DFT results

| Crystal | Space group | Case | Functional | Total gallium spin population [electrons] | Total indium spin population [electrons] | Total oxygen spin population [electrons] | Total zinc spin population [electrons] |
|---|---|---|---|---|---|---|---|
| ZnGaInO4 | P2/m | Zn_Ga–Zn_Ga, row-ordered Ga/Zn, charge state -1, S = 1/2, approximate Cs symmetry | DD-PBE0 on HSE06 geometries | 0.00 | 0.00 | 0.99 | 0.01 |